Within HSE06//r2SCAN+rVV10, GaN(0001) with 75% of the surface Ga atoms terminated by NH2 and 25% by NH3, after replacement of 2.9 NH2/nm² with F (lateral cell area of 1.05 nm²) (remark: the polar slab has an unscreened field) is found to have an energy of the highest occupied electronic state in the slab's upper half, with the vacuum level at zero of -6.32 eV and an E_CBM − E_vac for the slab's top half of -2.08 eV.

the reaction Cu(hfac)(vtms)* → Cu(vtms)* + hfac* on Al-terminated θ-CuAl2(001) precovered with 21.9 Cu per nm² (1.83 nm² cell, hfac: hexafluoroacetylacetonate, vtms: vinyltrimethylsilane, SiC5H12) was studied in r2SCAN+rVV10//rev-vdW-DF2 (remark: the same calculation in rev-vdW-DF2 missed its lab check on clean surfaces' barriers; the saddle has no imaginary mode on a rigid slab; the surface itself rearranges; counts from the reactant's rearranged layer; the layer is metastable), where its transition-state level on the energy profile, with the gas-phase reactant as zero equals -2.76 eV.

The etch step *AuCl + *Cl → AuCl2(g) (the Au is an adatom, and takes Cl from the terrace) on Cl-covered Au(111) (5.2 Cl atoms per nm² on the terrace) (lateral cell area of 1.16 nm²) was studied in r2SCAN+rVV10 (remark: not checked against measurements), where its reaction energy excluding product desorption equals -0.82 eV.

Within r2SCAN-D4//ωB97X-D3(BJ), the gas-phase dissociative ionization e⁻ + CuCp(NMe3) → Cu(NMe3)⁺ + Cp + 2 e⁻ (remark: not checked against measurements) is found to have a thermochemical onset at 0 K of 8.98 eV.

Within r2SCAN, As_{i} in β-MoSi2 (remark: may be far off, from a poor partition) is found to have a QTAIM charge of the As atom with the defect in the -1 charge state of -1.40 e.

Within PBEsol on HSE06 geometries, an As_{Si}-Al_{Si} pair in α-quartz SiO2 (charge -1, spin 1/2, about C1 symmetry, nucleus: O with 1 Si at 1.61 Å and 1 As at 1.85 Å, 1.85 Å from the atom with the most spin) (remark: this charge is never the stable one) is found to have a ¹⁷O A_iso of -125 MHz, an anisotropic part b of the ¹⁷O hyperfine interaction (A∥ = a_iso + 2b) of -34.5 MHz, an eQV_zz/h at the ¹⁷O nucleus of -5.21 MHz and a Voronoi spin population of the atom of 0.213 electrons.

Within ωB97M-V/SMD//B3LYP-D4 with 12 explicit outer waters, the aqueous equilibrium [Co(C3H4N2)(H2O)5]²⁺ + C3H4N2 ⇌ [Co(C3H4N2)2(H2O)4]²⁺ + H2O (ligand, in any protonation state: pyrazole) (remark: this method missed its lab check; the method's mean absolute error on like measurements is 1.8 log units) is found to have a log K for binding at 25 °C of 4.3 and a standard Gibbs free energy of reaction at 25 °C of -24.4 kJ/mol.

Within LAK with a full core hole on r2SCAN geometries, an O atom (neighbours Zn at 1.90 Å (which has 4 O), In at 2.10 Å (6 O), In at 2.16 Å (6 O)) in amorphous oxide with a metal composition of In:Ga:Zn = 5:1:6 (pristine, quenched model 2, 1 eV broadening, energies calibrated against the measured ZnO peak) (remark: such values missed their lab check; a learned potential made the glass) is found to have an oxygen K-edge photoabsorption onset (defined by σ reaching 0.25 Mb) of 531.34 eV, an E_centroid (O K-edge XAS, 528–548 eV) of 538.21 eV, an O K-edge XANES peak energy (peak 1 of 2) of 533.6 eV and an O K-edge NEXAFS peak energy (2nd peak out of 2) of 538.1 eV.